Calculated properties

wurtzite GaN with Ca on 16.7% of the cation sites and Zr on 16.7% of the cation sites, (0001) film at +2% biaxial strain, one quasi-random Ga32Ca8Zr8N48 cell / r2SCAN+rVV10 / effective coordination number of N: 3.6 / average bond length of N: 2.012 angstrom
zinc blende GaN with Sr on 4.17% of the cation sites and Sn on 4.17% of the cation sites, stress-free, one quasi-random Ga44Sr2Sn2N48 cell / r2SCAN+rVV10 / effective coordination number of N: 3.9 / average bond length of N: 1.956 angstrom